Computed values

| crystal | symmetry | case | theory | remark | result | lab value |
|---|---|---|---|---|---|---|
| an extra Zr atom in amorphous W64B20N16 | - | relaxed from the largest voids, mean over sites | RPBE on r²SCAN geometries | the same calculation in r2SCAN missed its lab check; a learned potential made the glass; other atoms move most in some hops; single hops understate the barrier to diffusion | barrier of the easiest single hop 2.62 eV; solution energy at the easiest hop's saddle (against bulk Zr) 2.35 eV | - |
| Ni (354) surface | No. 225 | unreconstructed, vicinal to (111) | LDA on rescaled PBEsol geometries | not checked against measurements | surface energy 2.80 J/m2 | Ni (Fm-3m): mean surface energy 1.82 J/m² |